Simulation summary

compound & space group & system & measured & method & calculated E_gap [eV] \\
\hline
LiBi & P4/mmm & (110) surface, 11.8 Å film & bulk LiBi (α, L1_0, P4/mmm): band gap = 0 eV (a metal, no gap) & DFT-LDA & 0.00 \\